DFT results

formula; space group; case; method; remark; result
LaScGa2; Fm-3m; (110) surface, 12.5 Å film; HISS; -; work function Φ 3.6 eV
Ti3Sn2N5(1 0 0) surface; C2/m; 10.0 Å film; DFT-r2SCAN; doubtful: it includes the strain energy of another functional's geometry; surface energy per unit area -0.8 J m⁻²